Simulation summary

At the PBE level, ordered Cd₀.₂₅Zn₀.₇₅S₀.₅Se₀.₅ (space group P3m1) (uniaxial strain ε = -1.2% along [1-100]) shows a unit-cell parameter a of 3.981 Å, a length of lattice vector c of 13.33 Å, a D_calc of 4.775 g/cm³, an average nearest-neighbour interatomic distance of 2.434 Å, a shortest Se–neighbor distance in the first coordination shell of 2.458 Å and a maximum distance from Se to its first-shell neighbors of 2.598 Å.